r²SCAN+rVV10 predicts that orthorhombic BaTiO3(100) on a LaCuOS(001) substrate has an interface separation energy of 1.67 J/m2, a closest atomic contact across the interface of 1.91 Å and an interfacial dipole energy of 0.541 eV.
r²SCAN+rVV10 with HSE06 band edges gives WSe2(0001) covered by La2Pd2O5(110), fit 2 a valence band lineup (La2Pd2O5 measured from WSe2) of -0.489 eV and a conduction band lineup (La2Pd2O5 measured from WSe2) of 0.956 eV.